Computed values

MgZn4HgSe4Te2 (Cm) / r²SCAN / volume: 26 Å3/atom
AgBSe$_{2}$ (C2/m, no. 12) / HISS / volume: 21 Å3/atom
La$_{2}$PdSi$_{3}$ (Pmm2, no. 25), biaxially strained by +1% in the (001) plane / GGA-PBEsol / volume: 22 Å3/atom
Y4Te3SeS3 (C2) / GGA-PBEsol / volume: 27 Å3/atom